According to TM, Au6CuSn12 [R-3] (remark: doubtful: it includes the strain energy of another functional's geometry) has a formation energy of -0.08 eV per atom. According to r2SCAN+rVV10, τ4-FeAl3Si2 [Pbcn] has a formation energy of -0.16 eV per atom. According to OFR2, Ca2Ag [I4/mmm] (remark: doubtful: it includes the strain energy of another functional's geometry) has a formation energy of -0.17 eV per atom. According to r2SCAN+D3(BJ)-ATM+SOC, PdAuAl4 [P4/mmm] (remark: doubtful: it includes the strain energy of another functional's geometry) has a formation energy of -0.57 eV per atom. According to r2SCAN+SOC, NbCu2 [P63/mmc] (remark: doubtful: it includes the strain energy of another functional's geometry) has a formation energy of 0.07 eV per atom. According to r2SCAN, IrRh2Pt12 [I4/m] has a formation energy of 0.01 eV per atom. At the PBEsol level, PdPt5B4 [C2] shows a formation energy of -0.24 eV per atom. According to PBEsol, MgCd3S3Se [Pmmm] has a formation energy of -0.72 eV per atom. According to r2SCAN, CoAg2Cu3 [P-3m1] has a formation energy of 0.20 eV per atom. At the PBEsol level, AgCd2BSe4 [I-4] shows a formation energy of -0.29 eV per atom. At the HSE06 level, BeCd4Te5 [Imm2] shows a formation energy of -0.55 eV per atom. At the r2SCAN level, Ag3Cu2 [P4/mmm] shows a formation energy of 0.06 eV per atom. According to r2SCAN+D3(BJ), WMoSe3Te [P-3m1] has a formation energy of -0.53 eV per atom. According to r2SCAN+D3(BJ), Hg3Mg2S4Se [Imm2] (remark: doubtful: it includes the strain energy of another functional's geometry) has a formation energy of -0.70 eV per atom. According to r2SCAN+D3(BJ), Sr2Cu3O5 [Cmmm] has a formation energy of -1.70 eV per atom. According to r2SCAN, SrLaPd2As2 [Imm2] has a formation energy of -1.26 eV per atom.